Simulation summary

a free-standing (-111) film of 3 cation layers cut from monoclinic (P21/c) ZrO2 (in-plane lattice relaxed, with areas as cut, bare) was studied in r2SCAN+rVV10 (remark: not checked against measurements), where its average bond length d_avg in cation layer 1 from the surface (mean of both sides of the slab) equals 2.112 Å and its average bond length d_avg in cation layer 2 from the surface (mean of both sides of the slab) equals 2.134 Å.

Within r2SCAN+rVV10, an antipolar o-HfO2 (211) film (Pbca, freestanding, 3 cation layers thick) (bare slab, Miller indices for a 10.0 × 5.2 × 5.0 Å cell) (remark: not checked against measurements) is found to have an average bond length d_avg in cation layer 1 from the surface (mean of both sides of the slab) of 2.110 Å and an average bond length d_avg in cation layer 2 from the surface (mean of both sides of the slab) of 2.130 Å.

a free-standing (011) slab of nonpolar orthorhombic (Pbcn) Hf0.5Zr0.5O2 with 12 cation layers (Miller indices referred to a 4.9 × 5.7 × 5.2 Å cell, alternating Hf and Zr planes, clean surface) was studied in r2SCAN+rVV10 (remark: not checked against measurements), where its average bond distance in metal layer 1 counting from the face with the higher vacuum energy equals 2.015 Å, its average bond distance in metal layer 2 counting from the face with the higher vacuum energy equals 2.066 Å, its average bond distance in metal layer 3 counting from the face with the higher vacuum energy equals 2.094 Å, its average bond distance in metal layer 4 counting from the face with the higher vacuum energy equals 2.086 Å, its average bond distance in metal layer 5 counting from the face with the higher vacuum energy equals 2.086 Å and its average bond distance in metal layer 6 counting from the face with the higher vacuum energy equals 2.089 Å.